DFT results

Ga3AlP2Sb2 [P3m1]; GGA-PBEsol; bulk modulus: 63 GPa
AlN [F-43m]; GGA-PBEsol; bulk modulus: 200 GPa [measured: AlN (wurtzite, P63mc): bulk modulus 209.5 GPa (derived from measured elastic constants)]